{"compound": "F1 Mn1 Se1", "space_group": "P3m1", "system": "[11-20]–[1-100] shear strain: +2.25%", "method": "HSEsol", "computed electronic band gap [eV]": 0.00}
{"compound": "Ni2 O6 Sb1 Sc1", "space_group": "R3", "system": "(11-20) biaxial strain, ε∥ = -1.5%, ε⊥ = 0", "method": "PBEsol+DMFT", "remark": "not the ground state", "computed electronic band gap [eV]": 4.04}